| crystal | space group | functional | result |
|---|---|---|---|
| MnIr4Al3 | Pmmm | r²SCAN | computed band gap with SOC 0.00 eV |
| Pd<sub>6</sub>HfCa | P4/mmm, No. 123 | r²SCAN | imaginary dielectric function ε<sub>2</sub> (interband only) at 0.5 eV 35; imaginary dielectric function ε<sub>2</sub> (interband only) at 0.75 eV 13; imaginary dielectric function ε<sub>2</sub> (interband only) at 1 eV 17; imaginary dielectric function ε<sub>2</sub> (interband only) at 1.25 eV 9.0; imaginary dielectric function ε<sub>2</sub> (interband only) at 1.5 eV 8.8; imaginary dielectric function ε<sub>2</sub> (interband only) at 2 eV 24 |
| Al<sub>3</sub>NiHf<sub>3</sub>Ge<sub>2</sub> | P-62m, No. 189 | r²SCAN | formation energy per atom -0.62 eV atom⁻¹ |
| Zr<sub>10</sub>Ge<sub>6</sub>C | P-31m, No. 162 | r²SCAN | ρ × λ (worst axis) 41.4 ×10⁻¹⁶ Ω m² |